First-principles data

According to HSE06, an ultrathin sheet of GeBi2S2Te2 (remark: doubtful: the step to a band edge, which was taken from another method's bands, may not hold here) has an ionization potential of 5.34 eV. At the r2SCAN level, an ultrathin sheet of PbFI (-1.5% in-plane biaxial strain) shows an ionization potential of 6.80 eV.